Computed values

Within r2SCAN ΔSCF on r2SCAN+rVV10 geometries, a C atom (in CH3O3S; bonded to 3 H and S) of reacted MeSO3H (split into CH3O3S (on Hf) and H (on O)) on hydroxylated (-111) face of monoclinic-phase HfO₂ bearing 2.3 terminal and 2.3 bridging OH groups per square nanometer (coverage 0.76 per nm²) (remark: its lab check passed, but had no case like this; other products may be lower) is found to have a core-level C 1s binding energy (from the vacuum level of the adsorbate-free surface, calibrated to one measured line) of 290.69 eV.

Within RPBE ΔSCF on r2SCAN+rVV10 geometries, a C atom (in C7H18NSi, which has no bond to the surface; bonded to 3 H and Si; C-Si 1.85 Å; one of 2 alike) of reacted trimethyl(pyrrolidino)silane (turned into C7H18NSi (with H from the slab, with no bond to the surface)) on fully oxygen-covered TiN(111), with the O adatoms extending the N sublattice and a third of them carrying H (coverage 1.08 per nm²) (remark: its lab check passed, but had no case like this; an idealized termination; other products may be lower; the hole is probably overscreened in this small cell; a charge-transfer final state, so the main line may lie higher) is found to have a core-level C 1s binding energy (from the Fermi level, calibrated to one measured line) of 285.69 eV.

Within r2SCAN ΔSCF on r2SCAN+rVV10 geometries, a C atom (in C4H10Ga; bonded to 2 H, C and Ga; one of 2 alike) of reacted GaEt3 (split into C4H10Ga (on Ru) and C2H5 (on Ru)) on O(2×2)/Ru(0001) surface with hcp-site O at 1/4 ML coverage (coverage 0.99 per nm²) (remark: its lab check passed, but had no case like this; other products may be lower) is found to have a core-level C 1s binding energy (from the Fermi level, calibrated to one measured line) of 283.26 eV.

Within r2SCAN ΔSCF on r2SCAN+rVV10 geometries, a C atom (in C4F5; bonded to 2 F and C; 3.4 Å above the adsorbate-free surface's top heavy atom) of reacted hexafluorobutadiene (split into C4F5 (on Si) and F (on Si)) on Si(100)-(2×1), with one H on each dimer atom (coverage 0.85 per nm²) (remark: its lab check passed, but had no case like this; other products may be lower; less sure, as electrons probably drifted into a level that the hole pulls down) is found to have a core-level C 1s binding energy (from the vacuum level of the adsorbate-free surface, calibrated to one measured line) of 293.77 eV.

A C atom (bonded to 2 O and C) of intact adsorbed EtCOOH on pristine CoSi₂(111) terminated by a complete Si–Co–Si triple layer (coverage 0.91 per nm²) was studied in PBEsol ΔSCF on r2SCAN+rVV10 geometries (remark: its lab check passed, but had no case like this; at best metastable, as a reacted form is lower), where its core-level C 1s binding energy (from the Fermi level, calibrated to one measured line) equals 287.56 eV.

Within PBEsol ΔSCF on r2SCAN+rVV10 geometries, a C atom (bonded to 3 H and C) of intact adsorbed EtSH on clean β-Si₃N₄(0001) slab (coverage 0.67 per nm²) (remark: its lab check passed, but had no case like this; the surface is metastable, as it has a lower form; at best metastable, as a reacted form is lower) is found to have a core-level C 1s binding energy (from the vacuum level of the adsorbate-free surface, calibrated to one measured line) of 290.90 eV.

A C atom (in a molecule with no bond to the surface; bonded to 3 H and C; one of 2 alike) of intact adsorbed Hf(MeCp)2Me(OMe) on a-SiO₂ functionalized with OH at 4.1 groups/nm² (coverage 0.69 per nm²) was studied in PBEsol ΔSCF on r2SCAN+rVV10 geometries (remark: its lab check passed, but had no case like this; one small patch, and a learned potential made the glass; the surface is metastable, as it has a lower form), where its core-level C 1s binding energy (from the vacuum level of the adsorbate-free surface, calibrated to one measured line) equals 290.39 eV.

Within RPBE ΔSCF on r2SCAN+rVV10 geometries, a C atom (bonded to 3 F and C) of intact adsorbed CF3COOH on pristine Rh(111) (coverage 1.01 per nm²) (remark: its lab check passed, but had no case like this) is found to have a core-level C 1s binding energy (from the Fermi level, calibrated to one measured line) of 290.83 eV.

Within PBEsol ΔSCF on r2SCAN+rVV10 geometries, a C atom (bonded to H and 2 C, and to 2 Mo of the surface; one of 2 alike) of intact adsorbed (2,4-dimethylpentadienyl)(ethylcyclopentadienyl)ruthenium on pristine Mo(110) (coverage 0.89 per nm²) (remark: its lab check passed, but had no case like this; partly dissociated, with a bond stretched by over 18%) is found to have a core-level C 1s binding energy (from the Fermi level, calibrated to one measured line) of 284.40 eV.

A C atom (bonded to H, 2 C and Ru; one of 8 alike) of intact adsorbed Ru(EtCp)2 on clean α-Al₂O₃(0001) slab (coverage 0.73 per nm²) was studied in HSE06 ΔSCF on r2SCAN+rVV10 geometries (remark: its lab check passed, but had no case like this), where its core-level C 1s binding energy (from the vacuum level of the adsorbate-free surface, calibrated to one measured line) equals 290.23 eV.

Within r2SCAN ΔSCF on r2SCAN+rVV10 geometries, a C atom (bonded to 3 H and C) of intact adsorbed EtSH on pristine Ir(111) (coverage 0.98 per nm²) (remark: its lab check passed, but had no case like this) is found to have a core-level C 1s binding energy (from the Fermi level, calibrated to one measured line) of 284.48 eV.

A C atom (in C6H17N3Si; bonded to 3 H and N; C-N 1.45 Å) of reacted SiH(NMe2)3 (split into C6H18N3Si (on W) and H (on W)) on pristine W(110) (coverage 0.88 per nm²) was studied in r2SCAN ΔSCF on r2SCAN+rVV10 geometries (remark: its lab check passed, but had no case like this; other products may be lower; the hole is probably overscreened in this small cell), where its core-level C 1s binding energy (from the Fermi level, calibrated to one measured line) equals 285.66 eV.